When C on O's site with added H near the interface of amorphous HfO2 on amorphous InGa3Zn2O8 (6.8 Å into the amorphous InGa3Zn2O8 from interface 2) is calculated with HISS (remark: one site in one model; the defect moves or rebonds away from this site; an unsure charge correction; the passivant doesn't stay bonded at the defect; includes a wider rearrangement of the stack; not checked against measurements), the energy released on binding a free H atom, with the Fermi level at the valence-band maximum of amorphous InGa3Zn2O8 is 5.70 eV and the E_bind of H (isolated-atom reference, positive = stable against loss of the atom), E_F at mid-gap of amorphous InGa3Zn2O8 is 3.79 eV.